First-principles data

We ran HSE06 hybrid DFT on an O vacancy near the interface between monoclinic HfO2(001) and amorphous SiO2, HfO2 on top (1.7 Å into the monoclinic HfO2 from interface 2, at a site bonded to 3 Hf) (remark: one site in one model; a metastable level; this method missed its lab check) and found that its ε_opt(-1→0) above the m-HfO2 VBM is 4.64 eV, its reorganisation energy released in charge state 0 after vertical charge transition from -1 is 0.94 eV and its mass-weighted structural difference between the equilibrium geometries in charge states 0 and -1 is 3.0 amu^½ Å.